DFT results

When Cd3ZnTe3S (space group Pmm2) (-1% [001] uniaxial strain) is calculated with TASK, the calculated minimum direct energy gap is 1.710 eV.

When ZrS2Br2 (space group C2/m) (+2% biaxial (001) strain at constant perpendicular cell length) is calculated with rVV10, the calculated minimum direct energy gap is 1.378 eV.

We ran HSE12 on KRhSe2 (space group R3m) (-1.5% biaxial strain in the (0001) plane) and found that its calculated minimum direct energy gap is 2.405 eV, its energy relative to the unstrained structure is 4.738 meV atom⁻¹ and its ⟨σ_∥⟩ (tension positive) is -2.251 GPa.

When B1 KF ((111) plane strained biaxially by +1.6%) is calculated with SCAN, the calculated minimum direct energy gap is 6.788 eV. Experiment gives unstrained KF (Fm-3m) a band gap of 10.9 eV.

We ran DFT (PBEsol) on RbSc2Cl7 (space group Cmmm) and found that its calculated minimum direct energy gap is 2.476 eV.

When Sr2ZrPbO6 (space group Pm) is calculated with hybrid DFT (HSE06), the calculated minimum direct energy gap is 3.493 eV.

When CaOCl (space group C2/m) is calculated with DD-r2SCANH, the calculated minimum direct energy gap is 7.642 eV.

We ran BEEF-vdW on LiTlZrF6 (space group P312) ((0001) plane strained biaxially by +1.5%) and found that its calculated minimum direct energy gap is 5.761 eV.